| compound | space group | case | theory | remark | surface energy γ [J m⁻²] |
|---|---|---|---|---|---|
| AlRh$_{5}$Ti$_{4}$(110) slab | P4/mmm, #123 | 6.2 Å thick film | DFT-PBEsol | - | 2.23 |
| Mg2SnSiAs4 | I-4 | (100) surface, 15.0 Å film | DFT (r2SCAN) | - | 0.86 |
| IrNi5 | P-62m | (10-10) surface, 15.0 Å film | hybrid DFT (HSE06) | doubtful: it includes the strain energy of another functional's geometry | 1.37 |
| VNbLi$_{2}$Se$_{4}$(11$\bar{2}$0) slab | P$\bar{6}$m2, #187 | 8.6 Å thick film | SevenNet-0 (machine-learned potential) | - | 0.62 |
| Ru$_{2}$USi$_{2}$(100) slab | I4/mmm, #139 | 4.1 Å thick film | SevenNet-l3i5 (machine-learned potential) | not the ground state; doubtful: this method may have relaxed the cell to another structure than the given one | 1.78 |
| TiCoNiZn | F-43m | (110) surface, 6.1 Å film | HISS | doubtful: it includes the strain energy of another functional's geometry | 2.19 |
| Cu$_{2}$Ti(10$\bar{1}$0) slab | P6/mmm, #191 | 3.6 Å thick film | optB86b-vdW | doubtful: it includes the strain energy of another functional's geometry | 2.23 |
| IrRb$_{4}$O$_{4}$(100) slab | I4/m, #87 | 8.2 Å thick film | r2SCAN+D3(BJ)-ATM | not the ground state; doubtful: it includes the strain energy of another functional's geometry | 0.60 |
| SnVS$_{4}$(001) slab | P2$_{1}$/c, #14 | 12.4 Å thick film | hybrid DFT (HSE06) | doubtful: it includes the strain energy of another functional's geometry | 0.13 |
| CdZn4SSe4 | I-4m2 | (100) surface, 8.0 Å film | DFT (r2SCAN) | - | 0.41 |
| Cd$_{2}$RbCsP$_{2}$(11$\bar{2}$0) slab | P$\bar{3}$m1, #164 | 6.6 Å thick film | hybrid DFT (HSE06) | - | 0.42 |
| Ce$_{2}$Si$_{7}$(110) slab | Cmmm, #65 | 22.8 Å thick film | DFT-PBEsol | - | 1.25 |